Simulation summary

tetragonal perovskite O3SnSr (biaxial ε_∥ = +1.5%, (100) plane) was studied in rigid-ion Morse (force field), where its E_strained − E_unstrained equals 5.549 meV atom⁻¹ and its average in-plane stress (tensile positive) equals 4.328 GPa. Within MACE-MPA-0 (machine-learned potential), ZrTi3N4 [R-3m] (-1.6% biaxial strain in the (0001) plane) is found to have an E_strained − E_unstrained of 7.392 meV atom⁻¹ and an average in-plane stress (tensile positive) of -7.335 GPa. Within Stillinger-Weber (force field), a two-dimensional (2D) nanosheet of Mo2SSe3Te4W2 (biaxial strain ε_∥ = +1%) is found to have an E_strained − E_unstrained of 2.435 meV atom⁻¹ and a mean in-plane 2D stress (positive = tensile) of 1.132 N/m. Within DFT-PBE, tetragonal Ba2O6SnTi [P4/mmm] (biaxial ε_∥ = +0.8%, (001) plane) is found to have an E_strained − E_unstrained of 1.496 meV atom⁻¹ and an average in-plane stress (tensile positive) of 2.250 GPa. Within PET-OMAD-S (machine-learned potential), monoclinic AsFeS [P2_1/c] ((001) plane strained biaxially by -2.25%, remaining dimensions unchanged) is found to have an E_strained − E_unstrained of 18.87 meV atom⁻¹ and an average in-plane stress (tensile positive) of -10.26 GPa. cubic AsGa (under uniaxial strain of +3% in the [110] direction) was studied in GFN1-xTB (tight binding), where its E_strained − E_unstrained equals 4.821 meV atom⁻¹ and its σ (uniaxial, tension positive) equals 2.101 GPa. Within MACE-MPA-0 (machine-learned potential), hexagonal N2WZr [P-6] (biaxial ε_∥ = -0.5%, (10-10) plane) is found to have an E_strained − E_unstrained of -2.328 meV atom⁻¹ and an average in-plane stress (tensile positive) of 1.204 GPa. Within PET-MAD-S 1.6 (machine-learned potential), tetragonal FO2Ta [P4_2/mmc] ((100) plane strained biaxially by -2.4%, remaining dimensions unchanged) is found to have an E_strained − E_unstrained of 33.51 meV atom⁻¹ and an average in-plane stress (tensile positive) of -16.00 GPa. rhombohedral CdO6Sn2Zn [R3] ([11-20], [0001] shear strain component = +1.5%) was studied in DFT-PBE, where its E_strained − E_unstrained equals 0.148 meV atom⁻¹ and its τ_shear equals 0.294 GPa. trigonal Mo3S7SeV [P3m1] ((0001) plane strained biaxially by -1.5%, remaining dimensions unchanged) was studied in DFT (LDA) (remark: doubtful), where its E_strained − E_unstrained equals 7.205 meV atom⁻¹ and its average in-plane stress (tensile positive) equals -4.555 GPa. ZnCdHg2S2Te2 [P3m1] (+2% biaxial strain in the (0001) plane, other dimensions held) was studied in DFT (LDA), where its E_strained − E_unstrained equals 7.691 meV atom⁻¹ and its average in-plane stress (tensile positive) equals 2.267 GPa. K3BiO3 [P213] (-0.75% biaxial strain in the (111) plane) was studied in PET-OMAD-S+D3(BJ) (machine-learned potential), where its E_strained − E_unstrained equals 0.245 meV atom⁻¹ and its average in-plane stress (tensile positive) equals -0.277 GPa. Within rev-vdW-DF2, monoclinic Cr3O12W [Pm] (biaxial ε_∥ = +2.4%, (001) plane) is found to have an E_strained − E_unstrained of 3.772 meV atom⁻¹ and an average in-plane stress (tensile positive) of 2.228 GPa. Within vdW-DF-C09, hexagonal NiPt [P-6m2] (under uniaxial strain of +2.4% in the [0001] direction) (remark: doubtful) is found to have an E_strained − E_unstrained of 7.655 meV atom⁻¹. Within GFN1-xTB (tight binding), α-N4Si3 [P31c] (under uniaxial strain of -3% in the [1-100] direction) (remark: doubtful: it includes the strain energy of another functional's geometry) is found to have an E_strained − E_unstrained of 25.09 meV atom⁻¹. Mg2ZnO3 [I4/mmm] (+4.5% shear strain between [001] and [110]) was studied in MACE-MPA-0 (machine-learned potential), where its E_strained − E_unstrained equals 7.086 meV atom⁻¹ and its τ_shear equals 5.120 GPa. monoclinic ordered Mg0.375Zn0.625O [Pm] (biaxial ε_∥ = -1%, (001) plane) was studied in WC, where its E_strained − E_unstrained equals 0.771 meV atom⁻¹ and its average in-plane stress (tensile positive) equals -1.005 GPa. Within DFT (LDA), monoclinic GeSi11 [C2] ([100], [010] shear strain component = +2.25%) is found to have an E_strained − E_unstrained of 2.371 meV atom⁻¹ and a τ_shear of 1.687 GPa. Within PET-OMat-S (machine-learned potential), tetragonal CrO6Os [P4/mbm] (biaxial ε_∥ = -1%, (001) plane) is found to have an E_strained − E_unstrained of 1.143 meV atom⁻¹ and an average in-plane stress (tensile positive) of -1.518 GPa. orthorhombic AsMg3P [Pmm2] (biaxial ε_∥ = +3%, (010) plane) was studied in SevenNet-l3i5 (machine-learned potential), where its E_strained − E_unstrained equals 13.89 meV atom⁻¹ and its average in-plane stress (tensile positive) equals 3.082 GPa. Within PET-MAD-S 1.6 (machine-learned potential), Hg5Zn3S7Se [P3m1] (-1% biaxial strain in the (11-20) plane) is found to have an E_strained − E_unstrained of 1.261 meV atom⁻¹ and an average in-plane stress (tensile positive) of -0.843 GPa. GeSi3O8 [C2/m] (-0.8% biaxial strain in the (001) plane) was studied in rigid-ion Morse (force field), where its E_strained − E_unstrained equals 2.091 meV atom⁻¹ and its average in-plane stress (tensile positive) equals -4.893 GPa. trigonal Fe2MnNi9 [P-3m1] (biaxial ε_∥ = +1.5%, (0001) plane) was studied in MEAM (force field), where its E_strained − E_unstrained equals 5.151 meV atom⁻¹ and its average in-plane stress (tensile positive) equals 4.699 GPa. Within DFT-PBE, tetragonal ordered Mg0.25Zn0.75O [I-42m] (biaxial ε_∥ = +3%, (100) plane) is found to have an E_strained − E_unstrained of 6.333 meV atom⁻¹ and an average in-plane stress (tensile positive) of 2.683 GPa. defect chalcopyrite In2Te4Zn ((001) plane strained biaxially by +1.6%, remaining dimensions unchanged) was studied in PET-MAD-S 1.6 (machine-learned potential), where its E_strained − E_unstrained equals 3.227 meV atom⁻¹ and its average in-plane stress (tensile positive) equals 0.911 GPa. tetragonal Co2GeRu2SiZn2 [P-4m2] ([100], [001] shear strain component = +6.75%) was studied in DFT-PBEsol, where its E_strained − E_unstrained equals 16.58 meV atom⁻¹ and its τ_shear equals 6.665 GPa. monoclinic ordered GaP0.5As0.5 [Cm] (biaxial ε_∥ = +3%, (001) plane) was studied in GFN1-xTB (tight binding), where its E_strained − E_unstrained equals 13.42 meV atom⁻¹ and its average in-plane stress (tensile positive) equals 3.020 GPa. monoclinic Fe4Ni3Pt [C2/m] (biaxial ε_∥ = +1%, (001) plane) was studied in SevenNet-0 (machine-learned potential), where its E_strained − E_unstrained equals 1.289 meV atom⁻¹ and its average in-plane stress (tensile positive) equals 1.775 GPa. Within Tersoff (force field), monoclinic ordered Si0.125Ge0.875 [Cm] (biaxial ε_∥ = +2%, (010) plane) is found to have an E_strained − E_unstrained of 9.492 meV atom⁻¹ and an average in-plane stress (tensile positive) of 3.295 GPa. Within PBE+D3(BJ), W3MoS2Se6 [Pm] (+3% uniaxial strain along [010], other dimensions held) is found to have an E_strained − E_unstrained of 10.12 meV atom⁻¹ and a σ (uniaxial, tension positive) of 5.516 GPa. rhombohedral ordered Sn0.5Ge0.5 [R-3m] (under uniaxial strain of +1.5% in the [11-20] direction) was studied in GFN1-xTB (tight binding), where its E_strained − E_unstrained equals 1.145 meV atom⁻¹ and its σ (uniaxial, tension positive) equals 0.868 GPa. monoclinic Ge3Ni3PtSi [Pm] (biaxial ε_∥ = -2.4%, (001) plane) was studied in PET-OMat-S (machine-learned potential), where its E_strained − E_unstrained equals 10.58 meV atom⁻¹ and its average in-plane stress (tensile positive) equals -5.036 GPa.